Computed values

According to DFT (PBEsol), LiGa2Al2 (No. 139) has a resistivity of a square wire of width 8 nm at room temperature of 22.1 μΩ·cm.
According to DFT (PBEsol), ZrGeAs (No. 129) has a resistivity of a square wire of width 8 nm at room temperature of 30.0 μΩ·cm.
According to DFT (PBEsol), NaZr2CO2 (No. 164) has a resistivity of a square wire of width 8 nm at room temperature of 27.5 μΩ·cm.
At the DFT (PBEsol) level, YbBiSb (Cmcm) shows a resistivity of a square wire of width 8 nm at room temperature of 30.3 μΩ·cm.
According to DFT (PBEsol), Zr6N (No. 148) has a resistivity of a square wire of width 8 nm at room temperature of 81.3 μΩ·cm.
At the DFT (PBEsol) level, Ti3ZnB4 (No. 47) shows a resistivity of a square wire of width 8 nm at room temperature of 30.4 μΩ·cm.
According to DFT (PBEsol), LuNiZnIn4 (P4/mmm) has a resistivity of a square wire of width 8 nm at room temperature of 25.2 μΩ·cm.
According to DFT (PBEsol), C15 YPt2 has a resistivity of a square wire of width 8 nm at room temperature of 71.0 μΩ·cm.
At the DFT (PBEsol) level, CsCl-type thorium monoselenide shows a resistivity of a square wire of width 8 nm at room temperature of 11.8 μΩ·cm.
According to DFT (PBEsol), Pd4Cu3Zn (No. 229) has a resistivity of a square wire of width 8 nm at room temperature of 26.7 μΩ·cm.
At the DFT (PBEsol) level, ZrZnAl2 (P4/mmm) shows a resistivity of a square wire of width 8 nm at room temperature of 23.5 μΩ·cm.
According to DFT (PBEsol), NaIr2Si2 (No. 139) has a resistivity of a square wire of width 8 nm at room temperature of 43.8 μΩ·cm.
At the DFT (PBEsol) level, SrMg4Zn (Cmcm) shows a resistivity of a square wire of width 8 nm at room temperature of 16.6 μΩ·cm.
According to DFT (PBEsol), RhPdH4 (No. 123) has a resistivity of a square wire of width 8 nm at room temperature of 35.1 μΩ·cm.
According to DFT (PBEsol), PdTl (No. 191) has a resistivity of a square wire of width 8 nm at room temperature of 12.8 μΩ·cm.
According to DFT (PBEsol), LaAu (No. 62) has a resistivity of a square wire of width 8 nm at room temperature of 79.3 μΩ·cm.
According to DFT (PBEsol), Zr2PN (No. 194) has a resistivity of a square wire of width 8 nm at room temperature of 46.2 μΩ·cm.
According to DFT (PBEsol), BaPdBi (No. 187) has a resistivity of a square wire of width 8 nm at room temperature of 55.6 μΩ·cm.
At the DFT (PBEsol) level, Y2NH2 (P-3m1) shows a resistivity of a square wire of width 8 nm at room temperature of 41.5 μΩ·cm.
According to DFT (PBEsol), KIr2As2 (No. 139) has a resistivity of a square wire of width 8 nm at room temperature of 47.5 μΩ·cm.
At the DFT (PBEsol) level, CaZn (No. 221) shows a resistivity of a square wire of width 8 nm at room temperature of 22.4 μΩ·cm and a phonon-limited resistivity–density product at room temperature of 53.3 μΩ cm g/cm³.
According to DFT (PBEsol), SrPd2Ag3 (Cmmm) has a resistivity of a square wire of width 8 nm at room temperature of 19.4 μΩ·cm.
According to DFT (PBEsol), LiIrAuIn4 (No. 123) has a resistivity of a square wire of width 8 nm at room temperature of 25.8 μΩ·cm.
At the DFT (PBEsol) level, CoRhAl2 (No. 225) shows a resistivity of a square wire of width 8 nm at room temperature of 34.3 μΩ·cm.
At the DFT (PBEsol) level, Li2MgAl (No. 216) shows a resistivity of a square wire of width 8 nm at room temperature of 21.4 μΩ·cm.
At the DFT (PBEsol) level, Rh2CdIn (No. 225) shows a resistivity of a square wire of width 8 nm at room temperature of 24.3 μΩ·cm.
At the DFT (PBEsol) level, ZrZnGa (No. 65) shows a resistivity of a square wire of width 8 nm at room temperature of 27.3 μΩ·cm.
According to DFT (PBEsol), CoPtO2 (R-3m) has a resistivity of a square wire of width 8 nm at room temperature of 8.4 μΩ·cm.
At the DFT (PBEsol) level, Nb3Re (No. 225) shows a resistivity of a square wire of width 8 nm at room temperature of 14.3 μΩ·cm.
According to DFT (PBEsol), PbThTe (I4/mmm) has a resistivity of a square wire of width 8 nm at room temperature of 31.9 μΩ·cm.
According to DFT (PBEsol), CaPtSi3 (No. 107) has a resistivity of a square wire of width 8 nm at room temperature of 37.3 μΩ·cm.
At the DFT (PBEsol) level, K5Li5Sb2 (P-3m1) shows a resistivity of a square wire of width 8 nm at room temperature of 35.3 μΩ·cm.